PBEsol ΔSCF on r2SCAN geometries run on cubic CdTe, ruthenium dopant on a cadmium site, charge +2, atom: Te with 1 Ru at 2.55 Å and 3 Cd at 2.98 Å, 2.6 Å from the defect (remark: such values missed their lab check, which had only other elements; less sure, as charge may have moved towards the hole) finished: ΔEB(Te 3d) relative to the perfect crystal = 0.76 eV